## tetragonal Cu-Ga compound CuGa₅ in I4/mcm, No. 140
TM results
remark: doubtful
DOS near E_F (about ±0.4 eV): 0.332 states/eV per atom

## WRh3 in P63/mmc, Y substituting for Rh, 1 in 18
r2SCAN results
DOS near E_F (about ±0.4 eV): 0.729 states/eV per atom

## Zr3Zn4Se in I4/mcm
HISS results
DOS near E_F (about ±0.4 eV): 0.396 states/eV per atom

## orthorhombic La₃Ni₂N₃SbP in Cmcm, No. 63
vdW-DF2 results
DOS near E_F (about ±0.4 eV): 0.333 states/eV per atom

## tetragonal CaRh₂Ge₂ (calcium rhodium germanide) in I4/mmm, No. 139
PBEsol results
DOS near E_F (about ±0.4 eV): 0.358 states/eV per atom

## NbS in P3m1
optB88-vdW results
DOS near E_F (about ±0.4 eV): 0.600 states/eV per atom

## orthorhombic Mg₂RhNiSb₂ (magnesium rhodium nickel antimonide) in Ibam, No. 72
r2SCAN results
DOS near E_F (about ±0.4 eV): 0.548 states/eV per atom

## NbPt6Sn in P4/mmm
rev-vdW-DF2 results
DOS near E_F (about ±0.4 eV): 0.629 states/eV per atom

## rhombohedral HfTa₃C₃ (hafnium tantalum carbide) in R3m, No. 160, W-for-Ta substitution (W_Ta) (site 3 of 3), on 1 of 12 sublattice sites
PBEsol results
DOS near E_F (about ±0.4 eV): 0.392 states/eV per atom

## Nb2Ru3Ni3Al4 in P1, neutral Nb-on-Ru antisite (site 1 of 3), 36-atom cell
HSE06 results
DOS near E_F (about ±0.4 eV): 0.323 states/eV per atom

## tetragonal Ni-Cu-Al compound NiCu₂Al in P4/mmm, No. 123, Zn-for-Al substitution (Zn_Al), with 25% zinc
AM05 results
DOS near E_F (about ±0.4 eV): 0.377 states/eV per atom

## monoclinic Au₃In₂Sb (gold indium antimonide) in C2/m, No. 12, neutral H interstitial (Hᵢ), 36-site supercell
r2SCAN results
remark: doubtful
DOS near E_F (about ±0.4 eV): 0.355 states/eV per atom

## rhombohedral V-Cr-Al compound V₃Cr₂Al₂ in R3̄m, No. 166, neutral Al on the Cr site (Al_Cr), 28-site supercell
r2SCAN results
remark: doubtful
DOS near E_F (about ±0.4 eV): 0.642 states/eV per atom
spin polarisation in the vicinity of the Fermi level: 18.77 %
net spin magnetic moment per cell: 3.069 Bohr magnetons
max. atomic spin moment m_s: 2.188 Bohr magnetons

## NbNi5 in F-43m, neutral Nb vacancy, 24-atom cell
r2SCAN results
DOS near E_F (about ±0.4 eV): 1.268 states/eV per atom

## Hf2TaNb3C6 in P-3m1, neutral Nb vacancy (site 1 of 2), 36-atom cell
PBEsol results
DOS near E_F (about ±0.4 eV): 0.285 states/eV per atom

## L12 Ni3Fe in Pm-3m
LDA results
DOS near E_F (about ±0.4 eV): 0.997 states/eV per atom
spin polarisation in the vicinity of the Fermi level: -57.63 %
max. atomic spin moment m_s: 2.747 Bohr magnetons
experimental value: ordered moment = 3.1 μB (single crystal, for Fe, 300 K, atomically ordered, neutron scattering)

## ZrTiCSe in P63mc, B substituting for C, 1 in 8
HISS results
DOS near E_F (about ±0.4 eV): 0.190 states/eV per atom

## hexagonal Ag-Ga-Al compound AgGa₃Al in P6₃mc, No. 186, neutral vacancy on the Ga sublattice (V_Ga) (next to 3 Al and 9 Ga), 40-site supercell
PBEsol results
DOS near E_F (about ±0.4 eV): 0.357 states/eV per atom

## hexagonal Ca-Au-Al compound CaAu₂Al in P6₃/mmc, No. 194, La-for-Ca substitution (La_Ca), on 1 of 8 sublattice sites
r2SCAN results
DOS near E_F (about ±0.4 eV): 0.400 states/eV per atom

## tetragonal Sc-Hf-Ir compound ScHfIr₂ in P4/mmm, No. 123, Ta-for-Sc substitution (Ta_Sc), on 1 of 8 sublattice sites
r2SCAN+SOC results
remark: doubtful
DOS near E_F (about ±0.4 eV): 0.595 states/eV per atom

## hexagonal Mn₃Sn, Si-for-Sn substitution (Si_Sn), on 1 of 6 sublattice sites
r2SCAN results
DOS near E_F (about ±0.4 eV): 0.730 states/eV per atom
spin polarisation in the vicinity of the Fermi level: -44.57 %
net spin magnetic moment per cell: 66.14 Bohr magnetons
max. atomic spin moment m_s: 3.801 Bohr magnetons

## In2GaAs2Sb in P-3m1
PBEsol results
DOS near E_F (about ±0.4 eV): 0.474 states/eV per atom

## Pt2BiTe3 in P-3m1
r2SCAN-L results
DOS near E_F (about ±0.4 eV): 0.438 states/eV per atom

## orthorhombic Li-Zn-Sn compound Li₆Zn₅Sn in Immm, No. 71
SG4 results
DOS near E_F (about ±0.4 eV): 0.262 states/eV per atom

## tetragonal Fe₄Al₃B₂ (iron aluminum boride) in P4/mmm, No. 123, Si-for-Al substitution (Si_Al) (next to 2 Al, 4 B and 8 Fe), on 1 of 12 sublattice sites
r2SCAN+rVV10 results
DOS near E_F (about ±0.4 eV): 0.340 states/eV per atom

## ScZr4 in C2/m
HSE06 results
DOS near E_F (about ±0.4 eV): 1.156 states/eV per atom

## filled skutterudite BaPt₄Ge₁₂, Al-for-Ge substitution (Al_Ge), with 8.33% aluminum
vdW-DF3-opt2 results
DOS near E_F (about ±0.4 eV): 0.452 states/eV per atom

## La3Pt4Ga4 in C2/m
optB88-vdW results
DOS near E_F (about ±0.4 eV): 0.499 states/eV per atom

## trigonal Ba₃YHf₂O₉ (barium yttrium hafnium oxide) in P3̄m1, No. 164, neutral vacancy on the Hf sublattice (V_Hf), 30-site supercell
r2SCAN+rVV10 results
DOS near E_F (about ±0.4 eV): 0.971 states/eV per atom

## trigonal WTiMo₂S₈ (tungsten titanium molybdenum sulfide) in P3m1, No. 156
MGGAC results
DOS near E_F (about ±0.4 eV): 0.139 states/eV per atom

## orthorhombic WMoGeSi₃ in Cmcm, No. 63
r2SCAN results
DOS near E_F (about ±0.4 eV): 0.114 states/eV per atom

## orthorhombic Zr-Ag-Zn-Sn compound ZrAgZnSn in Pmmm, No. 47
HSE06 results
DOS near E_F (about ±0.4 eV): 0.291 states/eV per atom